Simulation summary

Calculations on GdAg2In (space group Pm-3m) with PBEsol yield a bulk modulus B0 of 76 GPa.
Calculations on ordered MoSe1.5Te0.5 (space group R3m) with HSE06 (remark: doubtful: it includes the strain energy of another functional's geometry) yield an enthalpy of formation of -0.58 eV/atom.
With MACE-MPA-0 (machine-learned potential), we obtain for Pd2MnGa (space group Fm-3m) a volume per atom of 15.0 Å³/atom.
Calculations on MgTlO6I (space group P312) with SCAN yield a computed bandgap of 0.75 eV.
Calculations on Cs2NaFeI6 (space group P-3m1) with LDA (remark: doubtful: it includes the strain energy of another functional's geometry) yield an enthalpy of formation of -1.18 eV/atom.
Calculations on LiCuHgSiS4 (space group I-4) with HSE06 yield a volume per atom of 20.0 Å³/atom.
Calculations on Mn2Ni3 (space group I4/mmm) with PBEsol+DMFT (remark: not the ground state) yield a largest paramagnetic-state d-shell local moment at long times of 3.576 μ_B and a maximum instantaneous local moment of a d shell of 3.724 μ_B.
With GAM, we obtain for Sr2IrPt3Al4 (space group P-4m2) an average DOS within approximately ±0.2 eV of the Fermi level of 0.416 states/eV per atom.